Simulation summary

compound  case  method  remark  ¹⁷O quadrupolar coupling constant C_Q [MHz]
a-InGaZnO4 model prepared by cooling at 3 K/ps  O atom (bonded to 2 In, 1 Ga and 1 Zn; 3.14 Å from the defect) at an O vacancy (charge +2; the missing O was bonded to 3 In; nearest metals In at 1.9 Å, In at 2.3 Å, In at 2.3 Å, Ga at 3.0 Å and Ga at 3.5 Å)  HSE06 on r2SCAN geometries  such values missed their lab check; a learned potential made the glass  2.24